Compound & Case & Theory & Remark & Result \\
\hline
wurtzite GaN with Gd on 33.3% of the cation sites & (0001) film at 0% biaxial strain, one quasi-random Ga32Gd16N48 cell, uniform polarization reversal through the layered hexagonal structure & r2SCAN meta-GGA & not checked against measurements & energy barrier to polarisation reversal, ΔEb 343.9 meV per formula unit; energy of the switched state referenced to the as-built state, dopants staying on the same sites 1.2 meV per formula unit \\
Mg/Zr co-substituted wurtzite AlN with cation-site fractions of 16.7% Mg and 16.7% Zr & (0001)-oriented film at -2% biaxial strain, single Al₃₂Mg₈Zr₈N₄₈ special quasirandom structure, lowest unconstrained polarization-switching path found for 48 formula units & r2SCAN+rVV10 & not checked against measurements & energy barrier to polarisation reversal, ΔEb 70.9 meV per formula unit \\
Ga/Lu co-substituted wurtzite AlN with cation-site fractions of 16.7% Ga and 16.7% Lu & zero stress, single Al₃₂Ga₈Lu₈N₄₈ SQS, homogeneous polarization switching via the nonpolar h-BN-like phase & GGA-PBEsol & not checked against measurements & energy barrier to polarisation reversal, ΔEb 200.7 meV per formula unit; energy of the switched state referenced to the as-built state, dopants staying on the same sites 0.1 meV per formula unit; Psp (half the switching charge along c) 122.2 μC cm⁻² \\
polar orthorhombic (Pca21) Hf₀.₇₅Zr₀.₂₅O₂ with Ga on 6.25% of the cation sites and compensating vacancies on 1.56% of the O sites & 0 GPa, one Hf₂₃Zr₇Ga₂O₆₃ quasirandom supercell, lowest of the unconstrained ferroelectric switching paths found, 32 formula units & r2SCAN meta-GGA & not checked against measurements; the saddle is unconfirmed & energy barrier to polarisation reversal, ΔEb 30.3 meV per formula unit \\
polar orthorhombic (Pca21) ZrO₂ with Ga on 6.25% of the cation sites and compensating vacancies on 1.56% of the O sites & -3% biaxially strained (001) film, disorder represented by a single Zr₃₀Ga₂O₆₃ SQS, concerted polarization flip via Pbcm as the oxygens pass between cations from one side of their plane to the other & DFT-LDA & not checked against measurements & energy barrier to polarisation reversal, ΔEb 90.7 meV per formula unit; energy of the switched state referenced to the as-built state, dopants staying on the same sites 13.8 meV per formula unit; Psp (half the switching charge along c) 72.4 μC cm⁻² \\
Ca/Ti co-substituted wurtzite AlN with cation-site fractions of 16.7% Ca and 16.7% Ti & (0001)-oriented film at -2% biaxial strain, single Al₃₂Ca₈Ti₈N₄₈ special quasirandom structure, lowest unconstrained polarization-switching path found for 48 formula units & r2SCAN meta-GGA & not checked against measurements & energy barrier to polarisation reversal, ΔEb 58.9 meV per formula unit \\
(C, O)-codoped wurtzite Al₀.₇₅Sc₀.₂₅N (2.08% and 2.08% of anion sites, respectively) & zero stress, single Al₃₆Sc₁₂CN₄₆O SQS, homogeneous polarization switching via the nonpolar h-BN-like phase & r2SCAN+rVV10 & not checked against measurements & energy barrier to polarisation reversal, ΔEb 115.4 meV per formula unit; energy of the switched state referenced to the as-built state, dopants staying on the same sites 6.3 meV per formula unit; Psp (half the switching charge along c) 113.0 μC cm⁻² \\
Pca2₁ Hf₀.₅Zr₀.₅O₂ & -2% biaxially strained (101) film, disorder represented by a single Hf₁₆Zr₁₆O₆₄ SQS, concerted polarization flip via Pbcm as the oxygens pass between cations from one side of their plane to the other & GGA-PBEsol & not checked against measurements & energy barrier to polarisation reversal, ΔEb 130.6 meV per formula unit; Psp (half the switching charge along c) 65.3 μC cm⁻² \\
Ca/Hf co-substituted wurtzite Al₀.₆₇Sc₀.₃₃N with cation-site fractions of 4.17% Ca and 4.17% Hf & 0 GPa, one Al₂₈Sc₁₆Hf₂Ca₂N₄₈ quasirandom supercell, lowest of the unconstrained ferroelectric switching paths found, 48 formula units & HSE06 on r2SCAN+rVV10 geometries & not checked against measurements & energy barrier to polarisation reversal, ΔEb 55.3 meV per formula unit \\
La/H co-substituted polar orthorhombic Hf₀.₅Zr₀.₅O₂, La at 6.25% of the cation sublattice and H at 3.12% of the anion sublattice & fully relaxed at zero stress, one Hf₁₅Zr₁₅La₂O₆₂H₂ special quasirandom structure, uniform switching path that exchanges the polar and spacer layers & HSE06 on r2SCAN+rVV10 geometries & not checked against measurements; the band's highest image may be no saddle; may be too low, as this method's own top may lie elsewhere; another path to the same state is lower & energy barrier to polarisation reversal, ΔEb 47.3 meV per formula unit \\
polar orthorhombic (Pca21) HfO₂ with Sc on 6.25% of the cation sites and compensating vacancies on 1.56% of the O sites & (001)-oriented film at +1% biaxial strain, single Hf₃₀Sc₂O₆₃ special quasirandom structure, lowest unconstrained polarization-switching path found for 32 formula units & HSE06 on r2SCAN+rVV10 geometries & not checked against measurements; the path passes a structure below both polar states & energy barrier to polarisation reversal, ΔEb 35.5 meV per formula unit \\
polar orthorhombic Pca21 phase of Hf₀.₅Zr₀.₅O₂ with selenium on 6.25% of the anion sites & 0 GPa, one Hf₁₆Zr₁₆O₆₀Se₄ quasirandom supercell, lowest of the unconstrained ferroelectric switching paths found, 32 formula units & HSE06 on r2SCAN+rVV10 geometries & not checked against measurements; the path passes a structure below both polar states & energy barrier to polarisation reversal, ΔEb 4.6 meV per formula unit \\
polar orthorhombic (Pca21) ZrO2 with In on 6.25% of the cation sites and compensating vacancies on 1.56% of the O sites & (111) film at -2% biaxial strain, one quasi-random Zr30In2O63 cell, uniform polarization reversal with the polar and spacer layers swapping roles & r2SCAN+rVV10 & not checked against measurements & energy barrier to polarisation reversal, ΔEb 27.7 meV per formula unit; energy of the switched state referenced to the as-built state, dopants staying on the same sites 13.9 meV per formula unit; Psp (half the switching charge along c) 52.5 μC cm⁻²; spontaneous polarization along the film normal 31.3 μC cm⁻² \\
polar orthorhombic (Pca21) ZrO2 with Be on 3.12% of the cation sites and compensating vacancies on 1.56% of the O sites & (001) film at +2% biaxial strain, one quasi-random Zr31BeO63 cell, uniform polarization reversal with oxygen crossing the cation planes, through Pbcm & DFT-LDA & not checked against measurements & energy barrier to polarisation reversal, ΔEb 126.9 meV per formula unit; energy of the switched state referenced to the as-built state, dopants staying on the same sites 13.3 meV per formula unit; Psp (half the switching charge along c) 71.8 μC cm⁻² \\
Ca/Hf co-substituted wurtzite GaN with cation-site fractions of 16.7% Ca and 16.7% Hf & (0001) film with εxx = εyy = 0% in the film plane, one Ga₃₂Ca₈Hf₈N₄₈ SQS supercell, all dipoles reversed together via the layered hexagonal structure & DFT-LDA & not checked against measurements & energy barrier to polarisation reversal, ΔEb 319.6 meV per formula unit; energy of the switched state referenced to the as-built state, dopants staying on the same sites -3.0 meV per formula unit; Psp (half the switching charge along c) 116.4 μC cm⁻² \\
Pca2₁ ZrO₂ & (101) film, biaxial strain ε = -3%, uniform switching, spacer layer becoming polar and polar layer becoming spacer & HSE06 on r2SCAN+rVV10 geometries & not checked against measurements; may be too low, as this method's own top may lie elsewhere & energy barrier to polarisation reversal, ΔEb 10.8 meV per formula unit \\
polar orthorhombic (Pca21) HfO₂ with In on 6.25% of the cation sites and compensating vacancies on 1.56% of the O sites & biaxially strained (-2%) (001) film, single Hf₃₀In₂O₆₃ SQS, coherent polarization reversal through the tetragonal structure & DFT-LDA & not checked against measurements & energy barrier to polarisation reversal, ΔEb 55.5 meV per formula unit; energy of the switched state referenced to the as-built state, dopants staying on the same sites -3.0 meV per formula unit; Psp (half the switching charge along c) 57.5 μC cm⁻² \\
Li/Hf co-substituted wurtzite AlN with cation-site fractions of 2.08% Li and 4.17% Hf & zero stress, single Al₄₅Hf₂LiN₄₈ SQS, homogeneous polarization switching via the nonpolar h-BN-like phase & DFT-LDA & not checked against measurements & energy barrier to polarisation reversal, ΔEb 148.9 meV per formula unit; energy of the switched state referenced to the as-built state, dopants staying on the same sites -2.0 meV per formula unit; Psp (half the switching charge along c) 132.1 μC cm⁻² \\
polar orthorhombic (Pca21) Hf₀.₂₅Zr₀.₇₅O₂ with Ga on 12.5% of the cation sites and compensating vacancies on 3.12% of the O sites & zero stress, single Zr₂₁Hf₇Ga₄O₆₂ SQS, homogeneous polarization switching via Pbcm, O ions crossing the cation planes & r2SCAN meta-GGA & not checked against measurements; the polar phase is strongly distorted; includes an atom's hop to another site & energy barrier to polarisation reversal, ΔEb 152.2 meV per formula unit; energy of the switched state referenced to the as-built state, dopants staying on the same sites 18.0 meV per formula unit; Psp (half the switching charge along c) 78.0 μC cm⁻² \\